DFT results

formula  symmetry  method  result
rhombohedral PdZnF$_6$  R$\bar{3}$  r²SCAN+rVV10  formation enthalpy -1.94 eV/atom
Ba4HfTiSe4S4  Cmmm  HSE06  theoretical direct band gap 0.89 eV; theoretical band gap with SOC 0.79 eV
β-SnS  -  r²SCAN+rVV10  net magnetic moment μ 0.00 μB per atom
hexagonal RuWB$_4$  P$\bar{6}$m2  r2SCAN  density 9.89 g/cm^3; energy above the lowest-energy combination of other phases 44 meV per atom; E$_{coh}$ per atom 6.82 eV/atom; density of states at the Fermi energy 0.33 per eV per atom
tetragonal Mn$_2$AsTe  I$\bar{4}$2d  r2SCAN  density 4.73 g/cm^3; energy above the lowest-energy combination of other phases 204 meV per atom; E$_{coh}$ per atom 3.22 eV/atom; density of states at the Fermi energy 0.29 per eV per atom
orthorhombic TcLiO$_4$  Cmcm  r2SCAN  K$_0$ 29 GPa
monoclinic Ti$_{16}$C$_5$N$_3$  Cm  r2SCAN  density 4.67 g/cm^3; energy above the lowest-energy combination of other phases 34 meV per atom; E$_{coh}$ per atom 6.29 eV/atom; density of states at the Fermi energy 0.63 per eV per atom
YSi3  P-6m2  r²SCAN+rVV10  formation enthalpy -0.36 eV/atom